DFT results

compound	space group	system	method	remark	surface energy [J/m2]
alpha-PtTi	-	(1 1 0)-oriented surface, 5.9-Å-thick slab	GGA-PBEsol	-	2.2
Mo2Ta3W	P4/mmm	(1 0 1)-oriented surface, 9.1-Å-thick slab	HISS	doubtful: it includes the strain energy of another functional's geometry	3.6
Ir3Ti	P6_3/mmc	(10-11)-oriented surface, 9.6-Å-thick slab	SG4	doubtful: it includes the strain energy of another functional's geometry	3.3
Cs2TiF6	Fm-3m	(110) surface, 6.4 Å film	r2SCAN+D3(BJ)-ATM+SOC	-	0.2